First-principles data

With hybrid DFT (HSE06), we obtain for CaY2Te2Se2 (P2/m) an electronic permittivity of 6.28, a refractive index of 2.51, a birefringence of 0.198, a reflectance below the gap of 0.185 and an electronic polarisability of 33.3 Å³ per formula unit. With r2SCAN and r2SCAN+rVV10, we obtain for Bi₂Te₂Se (P2₁/m) an electronic permittivity of 23.9, an ionic permittivity of 77.2, a refractive index of 4.88, a birefringence of 1.386, a reflectance below the gap of 0.436 and an electronic polarisability of 34.9 Å³ per formula unit. With hybrid DFT (HSE06), we obtain for Cd₅SeS₄ (R3m) an electronic permittivity of 5.35, a refractive index of 2.31, a birefringence of 0.005, a reflectance below the gap of 0.157 and an electronic polarisability of 36.3 Å³ per formula unit. Calculations on Li₃NbO₄ (P2/c) with hybrid DFT (HSE06) yield an electronic permittivity of 3.63, a refractive index of 1.90, a birefringence of 0.173, a reflectance below the gap of 0.097 and an electronic polarisability of 8.28 Å³ per formula unit.